Simulation summary

* alpha-Cu(IO$_3$)$_2$: r²SCAN+U+rVV10 calculated direct band gap 2.23 eV
* ThMnCo$_4$ (P$\bar{6}$m2): r²SCAN magnetic moment 1.50 μB per atom
* TiNiAs (Pnma): the RPA on formation and cohesion (on r²SCAN's orbitals) atomisation energy per atom within the random phase approximation (RPA) 4.68 eV per atom
* Fe$_3$Co(001) slab (P4/mmm): r²SCAN surface energy σ 2.76 J m⁻²
* BaIn$_4$Se$_7$ (Pmn2$_1$): DD-r²SCANH with spin-orbit coupling calculated band-gap energy 2.60 eV
* CuGa$_3$As$_2$Te$_2$ (P$\bar{4}$m2): r²SCAN+rVV10 V/N 24.6 Å3/atom
* HfVW (Cmcm), double counting: fixed, bands: pbesol, kelvin: 600: PBEsol+DMFT at 600 K with a fixed double counting, paramagnetic PM-state E$_{gap}$ (DMFT) 0.0 eV, effective mass enhancement from dynamical mean-field theory 1.12, linear specific-heat coefficient γ (DMFT, per f.u.) 8.8 mJ/(mol K²), maximum single-axis long-lived local moment of the paramagnetic phase from DMFT 0.25 Bohr magnetons, largest equal-time local moment ⟨m_z²⟩^(1/2) from dynamical mean-field theory (DMFT) 1.86 Bohr magnetons
* K$_3$TeCl (P2$_1$/m): r²SCAN+rVV10 density 2.40 g cm⁻³, energy above the convex hull of competing phases 56 meV/atom, cohesive energy per atom 2.90 eV per atom